dissociation of Al(N(CH₃)₂)2(acac)* into Al(N(CH₃)₂)(acac)* and N(CH₃)₂* on Al/Sc-terminated Al₃Sc(111), acac: acetylacetonate by r²SCAN+rVV10//rev-vdW-DF2 (remark: this method puts whole depositions too far uphill) => ΔEr (each adsorbed species calculated separately) 0.00 eV
F at the Cu Σ3 (111)[1-10] symmetric tilt GB (fcc), substituting for Cu 2.1 Å from the boundary plane, one solute atom per 0.66 nm² by r²SCAN (remark: this method missed its lab check) => segregation energy relative to a substitutional site in bulk Cu (negative = favorable segregation) 0.00 eV
Mo_i in amorphous Ga₂O₃, mean over cells' lowest sites by HSE06 on r²SCAN geometries (remark: not checked against measurements; a learned potential made the glass; charge or spin leaves the guest in some cells; an electronic state is unsure; a charge between them is left out, as it didn't stay on the guest) => charge-state transition level (+3/0) referenced to the VBM 3.38 eV
the reaction CF2C(O)CC(CF3)O* → CC(CF3)O* + CF2CO* on Rh(211) by harmonic transition-state theory on rev-vdW-DF2 (remark: this method missed its lab check on barriers) => log₁₀ of the forward rate constant kf (s⁻¹) at 200 °C 3.5, log₁₀ of the forward rate constant kf (s⁻¹) at 300 °C 5.2, log₁₀ of the forward rate constant kf (s⁻¹) at 400 °C 6.4, lg(k_rev/s⁻¹) at 300 °C, site-normalised, unit coverages -1.6
the gas-phase dissociation CF3CH2CHF2⁺ → CHF2CH2 + CF3⁺, parent molecule: 1,1,1,3,3-pentafluoropropane by ωB97M-V//ωB97X-D3(BJ) (remark: not checked against measurements; the ion is at best metastable) => energy of dissociation at 0 K 1.24 eV
V_O in a-Ga-Zn-O (Ga:Zn = 2:1), mean over samples by HSE06 + transition-state theory with r²SCAN prefactors (remark: a learned potential made the glass; not checked against measurements) => activation energy of the defect diffusion coefficient, charge +2, 100–400 °C 1.56 eV
K adatom on freestanding monolayer 1T-PtSe₂ by rev-vdW-DF2 (remark: depends on the cell's size; a carrier spreads over the cell; such values missed their lab check) => charge-state transition level (+1/0) referenced to the VBM 0.95 eV, charge-state transition level (+1/0) under the CBM 0.36 eV, position of the +1/0 defect transition level relative to E_vac -4.91 eV, charge-state transition level (0/-1) referenced to the VBM 1.66 eV, charge-state transition level (0/-1) under the CBM -0.36 eV, position of the 0/-1 defect transition level relative to E_vac -4.20 eV
HfO₂ (hafnium oxide) in Pca2₁, diffusion of hafnium-site tungsten via hafnium vacancies, path: the lowest for long-range travel along one line, charge -2 by r²SCAN (remark: a rival form or path lies close; not checked against measurements) => minimum eigenvalue of ΔPij = Pij(saddle) − ⟨Pij(ground state)⟩, averaged over orientations, P being the elastic dipole tensor (positive for expansion) -12.3 eV, intermediate principal value of the saddle-point elastic dipole tensor relative to the orientation-averaged ground state (positive = expansive) 0.2 eV, max. principal value of the migration dipole tensor, transition state minus orientational average of the ground state (> 0 for expansion) 8.3 eV
pair of neutral O and Pb atoms in vacuum, lowest electronic state found, spin-unrestricted by scalar-relativistic r²SCAN => expectation value of S² at a separation of 1.8 Å 0.00
Ru(0001), with a quarter layer of O in hcp hollows (2×2), N atom (bonded to N and O) of intact adsorbed N2O, coverage 0.99 per nm² by RPBE ΔSCF on r²SCAN+rVV10 geometries (remark: not checked against measurements; at best metastable, as a reacted form is lower) => core-level N 1s binding-energy shift (relative to N bonded to N and O in gaseous N2O, after adding the adsorbate-free surface's work function) -4.60 eV
pseudomorphic Au on monolayer WS2, 3 monolayers by r²SCAN+rVV10 => work function Φ 4.81 eV, shortest distance between the first layer and substrate S atoms 2.45 Å, net atomic charge from Bader analysis, per first-layer atom 0.02 e, magnitude of the topmost atomic layer's Hirshfeld magnetic moment per atom (spin only) 0.00 μB, d-band center of the top layer relative to the Fermi level -3.46 eV
InGaZnO₄ (amorphous, quench rate = 3 K/ps), Ga atom (bonded to 5 O; 3.63 Å from the defect) at an O vacancy (charge 0; the missing O was bonded to 2 Ga and 1 Zn; nearest metals Zn at 1.4 Å, Ga at 1.6 Å, Ga at 2.6 Å, Ga at 3.2 Å and Zn at 3.5 Å) by HSE06 on r²SCAN geometries (remark: such values missed their lab check; a learned potential made the glass) => ⁷¹Ga NMR quadrupolar coupling parameter C_Q -12.9 MHz